Simulation summary

crystal	case	functional	result
gas-phase reaction Al(CH3CH(CH3)O)(CH3)2 + cyclo[OSiH2OSiH2OSiH2OSiH2] → Al(OSiH2OSiH2OSiH2OSiH2OCH(CH3)2)(CH3)2	second reactant: a molecular model of a siloxane ring of four Si; surface modeled: silica	ωB97X-D3(BJ)	reacting Al-O bond length in reactant 1 1.70 Å; Mayer bond order of the reacting Al-O bond in the first reactant 1.14; q(Al) (Hirshfeld, reactant 1) 0.61 e; Si–O bond length (reacting bond, second reactant) 1.63 Å; Mayer bond order of the reacting Si-O bond in the second reactant 1.12; Hirshfeld atomic charge of Si at the reaction center in reactant 2 0.5 e
the second intermediate in the aqueous cleavage of the Al-O bond of Al(OH)2(H2O)-OSi(OH)3 (a cluster model of a silicate of Al) by oxalic acid	3 further explicit waters, etchant at 1 mol/L, a path on which the metal first binds the new group; at this point: with the bond whole and a new group other than water on the metal	B3LYP-D4/C-PCM	Al–O distance to the leaving group 1.791 Å
gaseous AlOF2⁺	triplet, cation of: difluorooxoaluminium	ωB97X-D3(BJ)	Al–O interatomic distance 2.046 Å; distance from central Al to ligand F 1.601 Å; F–Al–F valence angle 156 degrees; angle F-Al-O 102 degrees
transition state of the gas-phase ligand exchange Rh(acac)3 + AlH3 → RhH(acac)2 + AlH2(acac)	singlet path; acac: acetylacetonate	ωB97X-D3(BJ)	incipient Al–O bond distance 1.89 Å; Mayer bond order of the forming Al-O bond 0.48